{"formula": "TaMoS4 (tantalum molybdenum sulfide)", "sg": "#160", "case": "neutral S monovacancy (V_S) (site 4 of 4), 24 atoms per supercell", "xc": "HSE06+D3(BJ)", "electronic density of states near the Fermi level (within about 0.4 eV) [states/eV per atom]": 0.313}
{"formula": "Ti-V compound TiV2", "sg": "#227", "case": "neutral Ti monovacancy (v_Ti), 24-site supercell, μ_Ti at the Ti-rich limit", "xc": "r²SCAN+rVV10", "remark": "doubtful: it includes the strain energy of another functional's geometry", "formation enthalpy [eV]": 3.1}
{"formula": "Co4PdNi", "sg": "P3m1", "case": "(11-20) surface, 6.3 Å film", "xc": "HSE06 hybrid DFT", "remark": "doubtful: the run may have ended in a false, metastable or unconverged electronic or spin state", "net spin moment [μB/atom]": 1.6}
{"formula": "VSn2S4Se2", "sg": "#12", "xc": "BEEF-vdW", "electronic density of states near the Fermi level (within about 0.2 eV) [states/eV per atom]": 0.415, "spin polarisation of the electronic states near the Fermi level [%]": 87.52, "maximum spin magnetic moment on a single atom [μB]": 1.111}
{"formula": "TaV2 Laves phase", "sg": "#227", "xc": "HSEsol", "electronic density of states near the Fermi level (within about 0.4 eV) [states/eV per atom]": 0.965}
{"formula": "CsScHgF6", "sg": "P312", "case": "neutral H interstitial, 27-atom cell", "xc": "r2SCAN meta-GGA", "net spin magnetisation per cell [μB]": 1, "maximum spin magnetic moment on a single atom [μB]": 0.310}
{"formula": "enargite-type Cu3SbS4", "case": "Li-for-Cu substitution (Li_Cu) (site 1 of 2), substituted fraction x = 1/12", "xc": "DFT (PBEsol)", "substitutional energy [eV]": -1.6}
{"formula": "CeSi2 (cerium silicide)", "sg": "#141", "case": "(110) surface plane, film thickness 7.1 Å", "xc": "HSE06 hybrid DFT", "electron work function [eV]": 3.8}
{"formula": "Mo2CoNi2Si4 (molybdenum cobalt nickel silicide)", "sg": "#164", "case": "(11-20) surface plane, film thickness 7.5 Å", "xc": "HSEsol", "electron work function [eV]": 4.4}
{"formula": "Ca5Au4In", "sg": "P4/mmm", "xc": "DFT (PBEsol)", "frequency of the lowest Γ-point optical mode (negative values denote imaginary frequencies) [cm⁻¹]": 34.77}
{"formula": "CrSnO2", "sg": "R-3m", "case": "S substituting for O, 1 in 14", "xc": "DFT-LDA", "remark": "doubtful: it includes the strain energy of another functional's geometry", "substitutional energy [eV]": 3.2}
{"formula": "Ru-Ir-Co compound RuIr3Co", "sg": "#12", "case": "(100) surface plane, film thickness 9.7 Å", "xc": "DFT-LDA", "net spin moment [μB/atom]": 0.3}